Relaxed structures from a DFT study of S on N's site next to a vacancy of N in GaN (P63mc)

They can include metastable forms and reference structures, such as a clean host or a free molecule. Learned potentials proposed many of the starting structures, and made any amorphous part.

A periodic cell (Ga150N148S, charge +2), relaxed in r2SCAN:
299
Lattice="15.919 0 0 -7.9595 13.7863 0 0 0 15.5531" pbc="T T T"
Ga 0 1.837 0.006
Ga 3.189 1.832 0.003
Ga 6.365 1.837 0.002
Ga 9.542 1.838 0.008
Ga 12.721 1.834 0.022
Ga -1.591 4.596 0.001
Ga 4.781 4.598 0.005
Ga 7.955 4.597 0.004
Ga 11.13 4.601 0.011
Ga -3.192 7.358 0.007
Ga 0 7.363 0.009
Ga 3.189 7.356 0.005
Ga 6.367 7.352 0.003
Ga 9.547 7.353 0.003
Ga -4.776 10.108 0.003
Ga -1.592 10.112 0.003
Ga 1.591 10.11 0.004
Ga 4.775 10.105 0.005
Ga 7.959 10.103 0.004
Ga -6.365 12.858 0.004
Ga -3.182 12.866 0.002
Ga -0.003 12.867 0.003
Ga 3.178 12.863 0.009
Ga 6.365 12.853 0.016
N 3.188 1.835 1.949
N -0.001 1.837 1.961
N 6.367 1.838 1.954
N 9.549 1.838 1.958
N 12.728 1.835 1.966
N -1.593 4.596 1.955
N 1.591 4.596 1.951
N 4.779 4.598 1.953
N 7.958 4.596 1.955
N 11.136 4.598 1.957
N -3.19 7.355 1.954
N 0 7.359 1.953
N 3.188 7.356 1.953
N 6.367 7.353 1.954
N 9.549 7.352 1.954
N -4.777 10.108 1.954
N -1.592 10.111 1.954
N 1.592 10.111 1.955
N 4.776 10.109 1.956
N 7.959 10.107 1.955
N -6.367 12.86 1.952
N -3.183 12.867 1.953
N 0 12.867 1.955
N 3.183 12.867 1.96
N 6.367 12.86 1.964
Ga 1.604 0.91 2.573
Ga 4.78 0.916 2.592
Ga 7.956 0.917 2.594
Ga 11.133 0.915 2.596
Ga 14.32 0.912 2.578
Ga 0.001 3.681 2.581
Ga 3.192 3.673 2.576
Ga 6.368 3.675 2.592
Ga 9.545 3.676 2.594
Ga 12.725 3.679 2.578
Ga -1.594 6.446 2.578
Ga 1.594 6.443 2.577
Ga 4.778 6.435 2.592
Ga 7.958 6.434 2.592
Ga 11.139 6.438 2.593
Ga -3.184 9.194 2.591
Ga 0 9.196 2.594
Ga 3.183 9.192 2.593
Ga 6.367 9.188 2.593
Ga 9.552 9.189 2.591
Ga -4.771 11.944 2.59
Ga -1.592 11.948 2.592
Ga 1.588 11.947 2.594
Ga 4.77 11.942 2.593
Ga 7.964 11.94 2.589
N 1.609 0.906 4.527
N 4.778 0.918 4.546
N 7.959 0.918 4.548
N 14.317 0.91 4.544
N 3.197 3.67 4.529
N 6.369 3.674 4.545
N 9.547 3.675 4.548
N 12.72 3.675 4.534
N 4.776 6.434 4.545
N 7.959 6.434 4.545
N 11.142 6.435 4.546
N -1.594 6.45 4.53
N 1.595 6.45 4.53
N -3.183 9.194 4.544
N 0.001 9.194 4.547
N 3.185 9.195 4.548
N 6.367 9.191 4.547
N 9.552 9.19 4.544
N -4.771 11.945 4.543
N -1.59 11.949 4.545
N 1.592 11.949 4.548
N 7.964 11.944 4.546
N 11.139 0.918 4.555
N 0.001 3.682 4.552
N 4.772 11.946 4.55
Ga 0.017 1.814 5.094
Ga -1.621 4.619 5.123
Ga 1.627 4.617 5.125
Ga 3.192 1.837 5.176
Ga 6.368 1.838 5.183
Ga 9.543 1.84 5.184
Ga 12.722 1.844 5.151
Ga 4.784 4.597 5.177
Ga 7.956 4.598 5.18
Ga 11.13 4.602 5.178
Ga -3.189 7.361 5.177
Ga 0.001 7.359 5.175
Ga 3.19 7.36 5.179
Ga 6.368 7.352 5.182
Ga 9.548 7.353 5.181
Ga -4.775 10.108 5.179
Ga -1.591 10.113 5.182
Ga 1.592 10.112 5.183
Ga 4.777 10.105 5.184
Ga 7.962 10.101 5.181
Ga 6.369 12.846 5.152
Ga -6.358 12.857 5.175
Ga -3.18 12.866 5.181
Ga -0.001 12.867 5.183
Ga 3.179 12.863 5.184
N 0.017 1.81 7.072
N 3.177 1.839 7.14
N 6.366 1.837 7.138
N 9.555 1.838 7.142
N -1.624 4.616 7.082
N 1.623 4.615 7.084
N 4.778 4.597 7.134
N 7.958 4.597 7.135
N 11.139 4.596 7.137
N -3.188 7.356 7.134
N 0.001 7.35 7.138
N 3.188 7.359 7.136
N 6.368 7.355 7.137
N 9.549 7.352 7.136
N -4.776 10.107 7.132
N -1.589 10.11 7.137
N 1.594 10.112 7.139
N 4.781 10.118 7.141
N 7.96 10.108 7.137
N -6.363 12.859 7.131
N -3.181 12.868 7.136
N 0.003 12.868 7.137
N 3.189 12.87 7.142
N 6.376 12.859 7.143
N 12.741 1.844 7.153
Ga 0.002 3.692 7.449
Ga 14.34 0.914 7.576
Ga 1.608 0.898 7.77
Ga 4.777 0.917 7.776
Ga 7.956 0.917 7.773
Ga 11.133 0.913 7.772
Ga 3.195 3.677 7.764
Ga 6.37 3.675 7.77
Ga 9.542 3.678 7.77
Ga 12.726 3.695 7.76
Ga -1.597 6.45 7.762
Ga 1.599 6.446 7.763
Ga 4.779 6.436 7.773
Ga 7.958 6.434 7.774
Ga 11.139 6.44 7.77
Ga -3.183 9.197 7.769
Ga 0.001 9.195 7.774
Ga 3.187 9.198 7.771
Ga 6.37 9.189 7.775
Ga 9.555 9.188 7.772
Ga -4.763 11.94 7.767
Ga -1.588 11.949 7.774
Ga 1.589 11.948 7.775
Ga 4.77 11.946 7.775
Ga 7.98 11.933 7.773
N 1.576 0.859 9.728
N 4.758 0.919 9.731
N 7.958 0.916 9.728
N 11.16 0.92 9.731
S -0.029 3.588 9.716
N 3.227 3.672 9.725
N 6.38 3.669 9.723
N 9.533 3.671 9.726
N 12.685 3.68 9.727
N 4.778 6.436 9.73
N 7.957 6.434 9.728
N 11.139 6.439 9.729
N -1.617 6.475 9.725
N 1.612 6.466 9.727
N -3.183 9.207 9.722
N 0.005 9.192 9.73
N 3.197 9.221 9.726
N 6.368 9.195 9.729
N 9.553 9.193 9.727
N -4.754 11.93 9.72
N 7.968 11.941 9.729
N -1.584 11.951 9.727
N 1.602 11.956 9.73
N 4.8 11.987 9.732
Ga -0.14 1.425 10.435
Ga 3.163 1.832 10.38
Ga 6.359 1.834 10.369
Ga 9.527 1.842 10.376
Ga 12.635 1.9 10.436
Ga 4.821 4.597 10.371
Ga 7.95 4.599 10.372
Ga 11.074 4.616 10.379
Ga -3.211 7.398 10.374
Ga 0.001 7.365 10.38
Ga 3.212 7.395 10.371
Ga 6.37 7.355 10.37
Ga 9.541 7.358 10.371
Ga -4.772 10.105 10.371
Ga -1.588 10.116 10.369
Ga 1.593 10.117 10.371
Ga 4.79 10.12 10.375
Ga 7.961 10.091 10.376
Ga -6.328 12.811 10.374
Ga 6.393 12.837 10.399
Ga -3.175 12.864 10.369
Ga 0.002 12.865 10.372
Ga 3.183 12.863 10.383
Ga -1.816 4.738 10.472
Ga 1.812 4.714 10.463
N -0.026 1.787 12.342
N 3.171 1.835 12.326
N 6.363 1.837 12.319
N 9.55 1.838 12.322
N 12.734 1.837 12.342
N 4.776 4.594 12.322
N 7.956 4.596 12.322
N 11.135 4.594 12.326
N -3.188 7.356 12.324
N -0.001 7.351 12.327
N 3.184 7.357 12.322
N 6.366 7.353 12.321
N 9.548 7.352 12.321
N -4.777 10.107 12.321
N -1.592 10.11 12.32
N 1.593 10.111 12.321
N 4.777 10.113 12.322
N 7.958 10.107 12.323
N -6.365 12.855 12.323
N -3.184 12.865 12.319
N 0 12.867 12.322
N 3.183 12.866 12.327
N 6.365 12.865 12.336
N -1.622 4.61 12.367
N 1.609 4.604 12.361
Ga -0.005 3.663 12.941
Ga 1.6 0.899 12.98
Ga 4.776 0.913 12.961
Ga 7.951 0.916 12.965
Ga 11.119 0.906 12.982
Ga 14.308 0.899 13.022
Ga 3.203 3.665 12.99
Ga 6.369 3.673 12.967
Ga 9.538 3.676 12.972
Ga 12.71 3.685 13.008
Ga 4.777 6.434 12.965
Ga 7.956 6.434 12.965
Ga 11.136 6.441 12.969
Ga -1.596 6.463 12.996
Ga 1.594 6.456 12.99
Ga -3.184 9.197 12.968
Ga -0.001 9.199 12.964
Ga 3.183 9.195 12.966
Ga 6.367 9.187 12.968
Ga 9.552 9.188 12.966
Ga -4.767 11.94 12.968
Ga -1.592 11.948 12.963
Ga 1.585 11.945 12.968
Ga 4.764 11.938 12.976
Ga 7.969 11.935 12.975
N 1.589 0.914 14.923
N 4.775 0.916 14.91
N 7.957 0.918 14.914
N 11.138 0.917 14.922
N 14.315 0.914 14.948
N -0.004 3.669 14.896
N 3.187 3.673 14.928
N 6.367 3.674 14.915
N 9.547 3.675 14.918
N 12.727 3.672 14.938
N -1.594 6.438 14.932
N 1.591 6.438 14.928
N 4.775 6.433 14.914
N 7.958 6.433 14.915
N 11.141 6.433 14.916
N -3.184 9.192 14.916
N 0 9.194 14.913
N 3.183 9.192 14.915
N 6.366 9.19 14.916
N 9.551 9.19 14.915
N -4.775 11.946 14.916
N -1.592 11.948 14.913
N 1.591 11.948 14.916
N 4.773 11.947 14.921
N 7.957 11.946 14.919
Ga 1.591 4.594 15.549

A periodic cell (Ga150N148S), relaxed in r2SCAN:
299
Lattice="15.919 0 0 -7.9595 13.7863 0 0 0 15.5531" pbc="T T T"
Ga -0.001 1.806 0.005
Ga 3.185 1.818 0.002
Ga 12.731 1.818 0.002
Ga -1.617 4.512 0.031
Ga 1.614 4.512 0.031
Ga 4.774 4.586 0.002
Ga 7.958 4.592 -0.001
Ga 11.142 4.586 0.002
Ga -3.19 7.332 0.013
Ga 3.187 7.332 0.013
Ga -1.784 10.206 0.047
Ga 1.781 10.206 0.047
Ga -0.001 7.061 0.121
N 6.365 1.837 1.948
N 9.551 1.837 1.948
N -4.783 10.104 1.946
N 4.78 10.104 1.946
N -6.37 12.858 1.95
N -3.19 12.866 1.943
N -0.001 12.867 1.94
N 3.187 12.866 1.943
N 6.367 12.858 1.95
N -0.001 1.821 1.96
N 3.181 1.827 1.956
N 12.735 1.827 1.956
N -1.594 4.566 1.983
N 1.591 4.566 1.983
N 4.772 4.589 1.958
N 7.958 4.593 1.954
N 11.144 4.589 1.958
N -3.19 7.347 1.968
N -0.001 7.318 2.016
N 3.187 7.347 1.968
N 6.367 7.346 1.95
N 9.549 7.346 1.95
N -1.609 10.114 1.96
N 1.606 10.114 1.96
N 7.958 10.103 1.951
Ga 1.591 0.907 2.596
Ga 4.775 0.919 2.591
Ga 7.958 0.925 2.584
Ga 11.142 0.919 2.591
Ga 14.325 0.907 2.596
Ga -0.001 3.653 2.618
Ga 3.19 3.661 2.61
Ga 6.367 3.675 2.594
Ga 9.549 3.675 2.594
Ga 12.726 3.661 2.61
Ga -1.617 6.406 2.62
Ga 1.614 6.406 2.62
Ga 4.781 6.426 2.599
Ga 7.958 6.43 2.594
Ga 11.135 6.426 2.599
Ga -3.206 9.177 2.603
Ga -0.001 9.184 2.572
Ga 3.203 9.177 2.603
Ga 6.37 9.182 2.592
Ga 9.546 9.182 2.592
Ga -4.78 11.943 2.587
Ga 4.777 11.943 2.587
Ga 7.958 11.94 2.591
Ga -1.596 11.966 2.591
Ga 1.593 11.966 2.591
N 1.591 0.917 4.548
N 4.773 0.926 4.541
N 7.958 0.93 4.535
N 11.143 0.926 4.541
N 14.325 0.917 4.548
N 6.366 3.681 4.547
N 9.55 3.681 4.547
N 7.958 6.435 4.549
N -3.195 9.188 4.542
N -0.001 9.2 4.521
N 3.192 9.188 4.542
N 6.368 9.187 4.544
N 9.548 9.187 4.544
N -4.779 11.948 4.538
N 4.776 11.948 4.538
N 7.958 11.945 4.544
N -1.596 11.964 4.53
N 1.593 11.964 4.53
N -0.001 3.672 4.566
N 3.184 3.677 4.559
N 12.732 3.677 4.559
N -1.599 6.428 4.56
N 1.596 6.428 4.56
N 4.776 6.433 4.55
N 11.14 6.433 4.55
Ga -0.001 1.833 5.194
Ga 3.18 1.839 5.191
Ga 6.365 1.844 5.183
Ga 9.551 1.844 5.183
Ga 12.736 1.839 5.191
Ga -1.593 4.593 5.203
Ga 1.591 4.593 5.203
Ga 4.775 4.598 5.195
Ga 7.958 4.598 5.189
Ga 11.141 4.598 5.195
Ga -3.188 7.349 5.193
Ga 3.185 7.349 5.193
Ga -0.001 7.355 5.17
Ga 6.366 7.351 5.193
Ga 9.55 7.351 5.193
Ga -4.784 10.112 5.183
Ga -1.605 10.123 5.15
Ga 1.602 10.123 5.15
Ga 4.781 10.112 5.183
Ga 7.958 10.107 5.186
Ga -6.371 12.866 5.185
Ga -3.194 12.876 5.176
Ga -0.001 12.881 5.169
Ga 3.191 12.876 5.176
Ga 6.368 12.866 5.185
N -0.001 1.841 7.143
N 3.176 1.85 7.14
N 6.363 1.85 7.134
N 9.553 1.85 7.134
N 12.741 1.85 7.14
N 4.771 4.605 7.147
N 7.958 4.602 7.141
N 11.145 4.605 7.147
N -3.179 7.355 7.14
N -0.001 7.38 7.115
N 3.176 7.355 7.14
N 6.362 7.353 7.146
N 9.554 7.353 7.146
N -4.785 10.116 7.131
N -1.622 10.142 7.086
N 1.619 10.142 7.086
N 4.782 10.116 7.131
N 7.958 10.11 7.137
N -6.371 12.87 7.136
N -3.199 12.887 7.122
N -0.001 12.889 7.113
N 3.196 12.887 7.122
N 6.369 12.87 7.136
N -1.588 4.611 7.152
N 1.585 4.611 7.152
Ga -0.001 9.248 7.671
Ga -1.599 11.978 7.739
Ga 1.596 11.978 7.739
Ga 1.589 0.921 7.78
Ga 4.769 0.935 7.774
Ga 7.958 0.937 7.77
Ga 11.147 0.935 7.774
Ga 14.327 0.921 7.78
Ga -0.001 3.68 7.787
Ga 3.176 3.689 7.785
Ga 6.363 3.687 7.781
Ga 9.553 3.687 7.781
Ga 12.74 3.689 7.785
Ga 4.763 6.442 7.794
Ga 7.958 6.439 7.786
Ga 11.153 6.442 7.794
Ga -1.575 6.455 7.789
Ga 1.572 6.455 7.789
Ga -3.19 9.195 7.755
Ga 3.187 9.195 7.755
Ga 6.367 9.193 7.779
Ga 9.549 9.193 7.779
Ga 7.958 11.948 7.776
Ga -4.779 11.953 7.772
Ga 4.776 11.953 7.772
N -0.001 9.355 9.565
N 1.59 0.916 9.73
N 4.765 0.945 9.725
N 7.958 0.947 9.722
N 11.151 0.945 9.725
N 14.326 0.916 9.73
N -0.001 3.672 9.733
N 3.169 3.694 9.734
N 6.361 3.694 9.733
N 9.555 3.694 9.733
N 12.747 3.694 9.733
N 4.747 6.448 9.75
N 7.958 6.444 9.739
N 11.169 6.448 9.75
N -1.545 6.467 9.748
N 1.542 6.467 9.748
N -3.192 9.189 9.703
N 3.189 9.189 9.703
N 6.365 9.19 9.73
N 9.551 9.19 9.73
N -4.776 11.949 9.725
N 4.773 11.949 9.725
N 7.958 11.944 9.728
N -1.608 12.017 9.684
N 1.605 12.017 9.684
Ga -1.629 10.179 10.262
Ga 1.626 10.179 10.262
Ga -0.001 12.894 10.344
Ga -0.001 1.834 10.371
Ga 3.172 1.853 10.369
Ga 6.362 1.855 10.365
Ga 9.555 1.855 10.365
Ga 12.744 1.853 10.369
Ga -1.575 4.614 10.381
Ga 1.572 4.614 10.381
Ga 4.762 4.605 10.376
Ga 7.958 4.604 10.371
Ga 11.154 4.605 10.376
Ga -3.137 7.357 10.401
Ga 3.134 7.357 10.401
Ga 6.353 7.353 10.376
Ga 9.563 7.353 10.376
Ga -0.002 7.533 10.365
Ga -4.774 10.107 10.362
Ga 4.771 10.107 10.362
Ga 7.958 10.105 10.367
Ga -6.369 12.863 10.366
Ga -3.197 12.895 10.358
Ga 3.194 12.895 10.358
Ga 6.367 12.863 10.366
N -1.624 10.154 12.22
N 1.622 10.154 12.22
N -0.001 1.786 12.322
N 3.184 1.817 12.32
N 6.364 1.846 12.319
N 9.552 1.846 12.319
N 12.733 1.817 12.32
N -1.596 4.518 12.322
N 1.593 4.518 12.322
N 4.764 4.593 12.328
N 7.958 4.596 12.323
N 11.152 4.593 12.328
N 6.334 7.336 12.33
N 9.582 7.336 12.33
Ga -0.001 9.05 12.311
N -4.761 10.083 12.317
N 4.758 10.083 12.317
N 7.958 10.089 12.319
N -6.365 12.84 12.319
N 6.362 12.84 12.319
N -3.187 12.869 12.312
N -0.001 12.88 12.304
N 3.184 12.869 12.312
N -3.039 7.31 12.361
N 3.036 7.31 12.361
Ga 7.958 0.929 12.95
Ga -3.142 9.168 12.932
Ga 3.139 9.168 12.932
Ga -4.767 11.927 12.948
Ga -1.587 11.945 12.927
Ga 1.584 11.946 12.927
Ga 4.764 11.928 12.948
Ga 1.597 0.892 12.958
Ga 4.777 0.916 12.951
Ga 11.139 0.916 12.951
Ga 14.319 0.892 12.958
Ga -0.001 3.618 12.961
Ga 3.184 3.655 12.961
Ga 6.363 3.685 12.96
Ga 9.554 3.685 12.96
Ga 12.732 3.655 12.961
Ga -1.334 6.334 13.035
Ga 1.331 6.334 13.035
Ga 4.701 6.43 12.963
Ga 7.958 6.433 12.957
Ga 11.215 6.43 12.963
Ga 6.358 9.176 12.953
Ga 9.559 9.176 12.953
Ga 7.958 11.928 12.955
S -0.001 9.109 14.71
N 1.594 0.9 14.914
N 4.777 0.922 14.906
N 7.958 0.917 14.906
N 11.139 0.922 14.906
N 14.322 0.9 14.914
N -0.001 3.639 14.927
N 3.201 3.641 14.917
N 12.716 3.641 14.917
N 6.368 3.675 14.914
N 9.548 3.675 14.914
N 4.771 6.424 14.917
N 7.958 6.426 14.911
N 11.145 6.424 14.917
N -3.23 9.176 14.903
N 3.227 9.176 14.903
N 6.38 9.176 14.907
N 9.536 9.176 14.907
N -4.778 11.938 14.907
N 4.776 11.938 14.907
N 7.958 11.934 14.91
N -1.612 11.976 14.895
N 1.609 11.976 14.895
N -1.636 6.345 15.002
N 1.633 6.345 15.002
Ga 6.367 1.839 15.547
Ga 9.549 1.839 15.547
Ga 6.366 7.339 15.546
Ga 9.55 7.339 15.546
Ga -4.815 10.1 15.544
Ga 4.813 10.1 15.544
Ga 7.958 10.098 15.55
Ga -6.372 12.853 15.549
Ga -3.206 12.89 15.542
Ga -0.001 12.87 15.541
Ga 3.203 12.89 15.542
Ga 6.369 12.853 15.549
